Computed values

Formula & Space group & System & Method & Remark & Result \\
\hline
Nb2GaC MAX phase & P63/mmc & neutral Ga interstitial, 32-atom cell, from the pure elements & MACE-MPA-0 (machine-learned potential) & - & defect formation energy 0.57 eV \\
Ni$_{2}$TlS$_{2}$(100) & I4/mmm & d$_{slab}$ = 3.7 Å & DFT (r2SCAN) & doubtful: it includes the strain energy of another functional's geometry & surface energy 0.38 J m⁻² \\
Cd3HgZnTe5 & Cm & (010) surface, 4.5 Å film & DFT (PBE) & - & IP 5.18 eV \\
tungsten ditelluride & - & two-dimensional crystal, biaxial strain ε$_{∥}$ = +1% & DFT (PBEsol) & - & IP 4.78 eV \\